When a tetragonal cadmium tin arsenide (110)/hexagonal tungsten diselenide (0001) stack is calculated with r2SCAN+rVV10 with HSE06 band edges, the VBM of CdSnAs₂ relative to WSe₂ is 0.06 eV and the CBM of CdSnAs₂ relative to WSe₂ is -1.16 eV.

When a tetragonal zinc diphosphide (001)/pyroxene-type BiGaO₃(100) stack is calculated with r2SCAN+rVV10 with HSE06 band edges, the VBM of ZnP₂ relative to BiGaO₃ is 1.71 eV and the CBM of ZnP₂ relative to BiGaO₃ is 0.90 eV.

We ran r2SCAN+rVV10 with dielectric-dependent hybrid r2SCAN band edges on a tetragonal InGaAs₂(112) [zincblende (110)]/cubic copper(I) bromide (110) stack (remark: not checked against measurements) and found that its VBM of InGaAs₂ relative to CuBr is 0.91 eV and its CBM of InGaAs₂ relative to CuBr is -1.18 eV.

When P2/c ZnWO4(111) on P4/ncc Sr3SiO5(101) is calculated with r2SCAN+rVV10 with HSE06 band edges, the VBM of ZnWO₄ relative to Sr₃SiO₅ is -0.98 eV and the CBM of ZnWO₄ relative to Sr₃SiO₅ is -2.24 eV.

We ran r2SCAN+rVV10 with HSE06 band edges on a half-Heusler niobium iron antimonide (110)/X₁-La₂SiO₅(010) stack and found that its VBM of NbFeSb relative to La₂SiO₅ is 3.41 eV and its CBM of NbFeSb relative to La₂SiO₅ is -1.58 eV.

We ran r2SCAN+rVV10 with HSE06 band edges on a monoclinic gallium(III) selenide (010)/silicon carbide (110) [F4̄3m] stack and found that its VBM of Ga₂Se₃ relative to SiC is 0.11 eV and its CBM of Ga₂Se₃ relative to SiC is -0.06 eV.

When a rhombohedral KNdTe₂(101̄1)/monoclinic Ag₂ZnSiO₄(010) stack is calculated with r2SCAN+rVV10 with HSE06 band edges (remark: 4f levels left out), the VBM of KNdTe₂ relative to Ag₂ZnSiO₄ is 1.77 eV and the CBM of KNdTe₂ relative to Ag₂ZnSiO₄ is 1.18 eV.

When a rhombohedral boron(112̄0)/cubic hafnium oxide (110) stack is calculated with r2SCAN+rVV10 with HSE06 band edges, the VBM of B relative to HfO₂ is 3.49 eV and the CBM of B relative to HfO₂ is 0.11 eV.

We ran r2SCAN+rVV10 with HSE06 band edges on a cubic aluminum phosphide (110)/triclinic HZO(001) [baddeleyite (001)] stack and found that its VBM of AlP relative to HfZrO₄ is 2.04 eV and its CBM of AlP relative to HfZrO₄ is -1.07 eV.

We ran DFT-HSE06 on a cubic aluminum arsenide (110)/tetragonal copper indium diselenide (110) stack, coincidence cell 2 (remark: this method missed its lab check) and found that its VBM of AlAs relative to CuInSe₂ is -0.35 eV and its CBM of AlAs relative to CuInSe₂ is 0.90 eV.

We ran r2SCAN+rVV10 with HSE06 band edges on a tetragonal silver gallium sulfide (103)/tetragonal copper gallium diselenide (103) stack, coincidence cell 2 (remark: not checked against measurements) and found that its VBM of AgGaS₂ relative to CuGaSe₂ is -0.77 eV and its CBM of AgGaS₂ relative to CuGaSe₂ is 0.13 eV.

When a zinc-blende beryllium telluride (110)/cubic germanium(110) stack is calculated with r2SCAN+rVV10 with dielectric-dependent hybrid r2SCAN band edges, the VBM of BeTe relative to Ge is -1.19 eV.

We ran r2SCAN+rVV10 with HSE06 band edges on a tetragonal calcium peroxide (001)/cubic indium phosphide (110) stack and found that its VBM of CaO₂ relative to InP is -1.54 eV and its CBM of CaO₂ relative to InP is 2.19 eV.

When a hexagonal molybdenum diselenide (0001)/monoclinic AlGa₃N₄(010) [wurtzite (11-20)] stack is calculated with r2SCAN+rVV10 with HSE06 band edges, the VBM of MoSe₂ relative to AlGa₃N₄ is 0.97 eV and the CBM of MoSe₂ relative to AlGa₃N₄ is -1.36 eV.

When F-43m InAs(110) on P-4m2 CdZnTe2(100) [zincblende (110)], fit 2 is calculated with r2SCAN+rVV10 with dielectric-dependent hybrid r2SCAN band edges (remark: not checked against measurements), the VBM of InAs relative to CdZnTe₂ is 0.18 eV and the CBM of InAs relative to CdZnTe₂ is -1.34 eV.

When an orthorhombic barium carbonate (101)/orthorhombic strontium bismuth tantalate (100) stack is calculated with r2SCAN+rVV10 with HSE06 band edges, the VBM of BaCO₃ relative to SrBi₂Ta₂O₉ is 0.37 eV and the CBM of BaCO₃ relative to SrBi₂Ta₂O₉ is 2.90 eV.

We ran r2SCAN+rVV10 with HSE06 band edges on a tetragonal digallium pentatelluride (121)/monoclinic gallium telluride (201̄) stack and found that its VBM of Ga₂Te₅ relative to GaTe is -0.58 eV and its CBM of Ga₂Te₅ relative to GaTe is -0.74 eV.

We ran r2SCAN+rVV10 with HSE06 band edges on P-4m2 InGaP2(100) [zincblende (110)] on R-3c AlF3(10-14) and found that its VBM of InGaP₂ relative to AlF₃ is 6.53 eV and its CBM of InGaP₂ relative to AlF₃ is -2.44 eV.

When P41212 TeO2(100) on Pnma GeSe(100) is calculated with r2SCAN+rVV10 with HSE06 band edges, the VBM of TeO₂ relative to GeSe is -1.41 eV and the CBM of TeO₂ relative to GeSe is 1.38 eV.

We ran r2SCAN+rVV10 with HSE06 band edges on a trigonal erbium oxyselenide (0001)/cubic cesium tellurium chloride (111) stack (remark: 4f levels left out) and found that its VBM of Er₂O₂Se relative to Cs₂TeCl₆ is 2.51 eV and its CBM of Er₂O₂Se relative to Cs₂TeCl₆ is 2.29 eV.

We ran r2SCAN+rVV10 with HSE06 band edges on a hexagonal SrAs(101̄0)/monoclinic SrBi₂O₄(100) stack and found that its VBM of SrAs relative to SrBi₂O₄ is 2.23 eV and its CBM of SrAs relative to SrBi₂O₄ is -0.73 eV.

We ran r2SCAN+rVV10 with HSE06 band edges on a fluorite thorium dioxide (111)/monoclinic lanthanum disilicate (001) stack and found that its VBM of ThO₂ relative to La₂Si₂O₇ is 0.71 eV and its CBM of ThO₂ relative to La₂Si₂O₇ is -0.21 eV.

When a 2H-AgAlO₂(101̄0)/chalcopyrite silver gallium telluride (110) stack is calculated with r2SCAN+rVV10 with HSE06 band edges, the VBM of AgAlO₂ relative to AgGaTe₂ is -1.78 eV and the CBM of AgAlO₂ relative to AgGaTe₂ is 0.04 eV.

When a cubic ScPtSb(100)/cubic germanium(100) stack is calculated with r2SCAN+rVV10 with HSE06 band edges, the VBM of ScPtSb relative to Ge is 0.12 eV and the CBM of ScPtSb relative to Ge is 0.22 eV.